PBEsol on HSE06 bands+SOC gives ordered Ga0.5Al0.5N (R3m) (under uniaxial strain of -1% in the [11-20] direction) an electron mobility at 300 K (across the stress, on average) of 1422 cm²/(V s), a hole mobility at 300 K (mean over directions) of 92.48 cm²/(V s), a hole mobility at 300 K (along the stress) of 203.9 cm²/(V s) and a hole mobility at 300 K (across the stress, on average) of 36.76 cm²/(V s). Measurements on Ga0.5Al0.5N (alloy, P63mc) find an electron mobility of 74 cm²/(V s) (film, 4.4e+18 carriers per cm³, n-type, Si-In co-doped). Measurements on Ga0.5Al0.5N (alloy, wurtzite, P63mc) find a hole mobility of 2.7 cm²/(V s) (film, 2.2e+17 carriers per cm³, p-type, Mg-doped, on AlN/sapphire template).
PBEsol on HSE06 bands+SOC gives TiSi3C4 (Amm2) (under uniaxial strain of +1.5% in the [010] direction) (remark: doubtful) an electron mobility at 300 K (across the stress, on average) of 706.7 cm²/(V s).